Computed values

Task: estimate the r²SCAN+rVV10 result for the (0001) face of α-Mg3Sb2 (terminated by half a layer of Mg, with Sb beneath).
Answer: surface energy per unit area 0.53 J/m2

Q: What does r²SCAN+rVV10 give for a random alloy of Hg0.371Zn0.629Se (F-43m)?
A: The mean Hg–Se NN distance is 2.64 Å and the mean Zn–Se NN distance is 2.45 Å.

Q: What does r²SCAN+rVV10 give for EuTc2O8 (P-3m1, No. 164)?
A: The calculated single-layer band gap is 0.13 eV and the calculated lowest spin-allowed direct gap of the isolated layer is 0.13 eV.

Q: What does HSE06 hybrid DFT give for the (001) face of Sr3ZnCoO6 (C2/c, No. 15) (O-terminated, with Sr beneath, from the bulk band edges)?
A: The valence band maximum below the vacuum level is 5.67 eV.

Task: estimate the HSE06 hybrid DFT result for cadmium incorporated on the rubidium sublattice in Rb3PdH5 (P4/mbm, No. 127) (site 4h at 0.18 0.68 0.5).
Answer: (+1/−1) transition level above the valence band 2.54 eV and (+1/−1) transition level below the conduction band 1.26 eV

Task: estimate the r²SCAN with HSE06 band edges result for P on Se's site in Na2Se3 (Pnma) (site 4c at 0.38 0.25 0.2).
Answer: number of unpaired electrons per defect of charge +1 0.00, number of unpaired electrons per defect of charge 0 1 and number of unpaired electrons per defect of charge -1 0.00

Q: What does r2SCAN meta-GGA give for the (001) face of KNaNdNbO5 (P4/nmm, No. 129) (terminated by half a layer of K, with O beneath) (remark: 4f levels left out)?
A: The empty surface state depth below EC is 0.33 eV and the direction-averaged surface stress (tensile positive) is 0.0 N/m.

Task: estimate the r²SCAN+U result for the (100) face of β-MnB4O7 (O-terminated, with B beneath).
Answer: local magnetic moment of the topmost Mn atoms 4.19 μB